Computed values

Within r2SCAN, Cm2Tl3Pb3 in Pmmm is found to have a total magnetization of 0.00 μB per formula unit.